Calculated properties

r2SCAN gives a vacancy of N in BN (F-43m) (charge +1) (remark: the vacancy's electrons may be shared out unevenly) a q<sub>Bader</sub>(B) averaged over 4 atoms 1.7 Å from the defect center of 1.88 e and a q<sub>Bader</sub>(N) averaged over 12 atoms 2.5 Å from the defect center of -2.21 e.